Task: estimate the transition-state theory on r²SCAN+rVV10 result for (benzene)(1,3-cyclohexadiene)ruthenium adsorbed on a full inhibitor layer of (dimethylamino)trimethylsilane (bound by SiMe3(NMe2) + H* → SiC3H9* + C2H7N; 0.7 per nm²) on methylated amorphous SiO2 (a model of SiOCH), with 2.8 Si-CH3 and 1.4 OH per nm² (1.45 nm² cell, gas at 10 Pa) (remark: not checked against measurements; one patch of a glass that a learned potential made; the slab may have a lower form; with estimated vibrations).
Answer: log10 of the equilibrium fractional coverage of the molecular (non-dissociated) precursor state at 250 °C, ignoring its reactions -8.8